Q: What does r2SCAN give for diffusive transport of silicon along the Σ3[1-10](112) symmetric tilt GB in iridium (fcc) (remark: this method missed its lab check)?
A: The relative stability of substitutional Si (energy above the lowest-energy Si state there) is 0.00 eV, the relative stability of the Si_Ir–V_Ir pair (energy above the most stable Si state there) is 1.34 eV and the relative stability of the Si interstitial/interstitialcy (energy above the lowest-energy Si state there) is 0.68 eV.

Task: estimate the r2SCAN result for Si diffusion along the coincidence interface of Cu(111) with N-terminated WC-type TaN(0001) (4:3 surface unit cells, twist angle 30°, in-plane strain in TaN of -0.6% and -0.6%) (remark: this method missed its lab check; an idealized interface).
Answer: relative stability of substitutional Si (energy above the lowest-energy Si state there) 0.00 eV and relative stability of the Si_Cu–V_Cu pair (energy above the most stable Si state there) 0.32 eV

Q: What does r2SCAN give for Si diffusion in bulk Ru (remark: this method missed its lab check)?
A: The relative stability of substitutional Si (energy above the lowest-energy Si state there) is 0.00 eV and the relative stability of the Si_Ru–V_Ru pair (energy above the most stable Si state there) is 2.53 eV.